Calculated properties

At the r2SCAN ΔSCF on r2SCAN+rVV10 geometries level, a surface Zr atom (bonded to 6 O, and to Se of the adsorbate; 0.8 Å below the adsorbate-free surface's top heavy atom; one of 2 alike) beside reacted H2Se (split into HSe (on Zr) and H (on O)) on clean m-ZrO2(-111) (coverage 0.75 per nm²) (remark: its lab check passed, but had no case like this; its calibration, in a metal, may not carry over; other products may be lower; less sure for a transition metal in a compound) shows a binding energy E_b of the zirconium 3d5/2 level with respect to the vacuum level of the surface without adsorbates (calibrated to one measured line) of 186.49 eV.